With PBE+D3(BJ), we obtain for BaCO3 (R3m) (+4.5% uniaxial strain along [0001], other dimensions held) an energy relative to the unstrained cell of 2.838 meV/atom and a uniaxial stress, positive in tension of 1.655 GPa.